CaMgSi2O6 (C2/c): calculated and measured properties

Lattice thermal conductivity at 300 K: calculated: Boltzmann equation in PET-OMat, on a structure that the potential relaxed and DFT didn't, by the Boltzmann equation in a learned potential 6.02 W/(m K) | expt.: 4.27 W/(m K) (thermal conductivity, diopside, polycrystal, 293 K, natural aggregate, density 3.24 g/cm3); 5.02 W/(m K) (thermal conductivity, diopside); 4.933 W/(m K) (thermal conductivity, diopside); 4.96 W/(m K) (thermal conductivity, diopside, 298 K)